Calculated properties

According to optB88-vdW on rev-vdW-DF2 geometries, an ordered monolayer of the thiol C6H6S (R-SH → RS* + H*, R = phenyl, H* on a surface anion) on pristine (101) face of TiO2 in the anatase structure (remark: not checked against measurements; a small difference, which magnifies errors; at one density or more, not every molecule is bonded to the surface; at one density or more, protons moved, so the layer isn't quite the equation's product) has a reaction energy per added molecule (on going from 3.45 to 5.17 per nm², negative if favourable) of -0.5 eV.